DFT results

According to harmonic transition-state theory on r2SCAN+rVV10//rev-vdW-DF2, the reaction SiH3Cl* → SiH3* + Cl* on Si-terminated tetragonal MoSi2(112) precovered with 3.6 (Cp) per nm² (periodic surface cell of 1.65 square nanometres) (remark: the same calculation in rev-vdW-DF2 missed its lab check on clean surfaces' barriers; the layer rearranges into a higher form than its reference, and a lower one may exist; the barrier may be too high, as the path starts above the reactants' lowest state; the search may have missed a lower arrangement of the layer) has a log10 of the reverse rate constant in s⁻¹ at 300 °C, per site at unit coverages of -2.8. According to harmonic transition-state theory on rev-vdW-DF2, the reaction SiH3Cl* → SiH2Cl* + H* on Si-terminated tetragonal WSi2(112) precovered with 12.9 O per nm² (1.24 nm² cell) (remark: this method missed its lab check on clean surfaces' barriers; the surface itself rearranges; may include a further rebuilding of the surface) has a log10 of the reverse rate constant in s⁻¹ at 300 °C, per site at unit coverages of 0.9 and a log10 of the reactive uptake coefficient at 300 °C, excluding site blocking by the layer of -10.1. At the harmonic transition-state theory on optB88-vdW//rev-vdW-DF2 level, the elementary step Al(CH3)2* → Al(CH3)* + CH3* over the Al/Co termination of CoAl(110) after deposition of 14.3 Al atoms per nm² (periodic surface cell of 0.91 square nanometres) (remark: the same calculation in rev-vdW-DF2 missed its lab check on clean surfaces' barriers; no saddle, as the path falls straight to the products) shows a log10 of the reverse rate constant in s⁻¹ at 300 °C, per site at unit coverages of 3.4. According to harmonic transition-state theory on optB88-vdW//rev-vdW-DF2, the decomposition of chemisorbed or physisorbed SiI3 to surface-bound SiI2 and I on Co/Si-terminated CoSi2(110) (remark: the same calculation in rev-vdW-DF2 missed its lab check on barriers; an adsorbate has partly split; no saddle, as the path falls straight to the products) has a log10 of the reverse rate constant in s⁻¹ at 300 °C, per site at unit coverages of 8.5.